DFT results

Sr2HfSnO6 (strontium hafnium tin oxide) [Fm-3m, #225], pressure: 6 GPa by PBE0@PBE → theoretical energy band gap 6.6 eV
WReO6 [P4/mmm], started as Pmm2 by PET-OMat-S (machine-learned potential) → ΔE relative to P4/mmm -0.01 meV atom⁻¹
BiSbSe3 [R3m, #160] by PBE+D3 → GH 22.45 GPa, polycrystalline Young's modulus (Hill) 55.07 GPa, elastic constant C11 87.11 GPa, elastic constant C12 22.80 GPa, elastic constant C13 19.70 GPa, elastic constant C33 34.57 GPa
InAlS3 (indium aluminum sulfide) [R32, #155] by DFT (LDA) → volume per atom 19 Å^3/atom